- C vacancy with added 2 H near the interface of SiO2 on the polar faces of 4H-SiC, 3.8 Å into the 4H-SiC from interface 1, the Si face, (0001), of 4H-SiC against SiO2: TASK (remark: one site in one model; the same calculation in HSE06 missed its lab check) transition level above valence band of 4H-SiC (+2/+1) 1.15 eV, transition level above valence band of 4H-SiC (+1/0) 1.28 eV, transition level above valence band of 4H-SiC (0/-2) 2.71 eV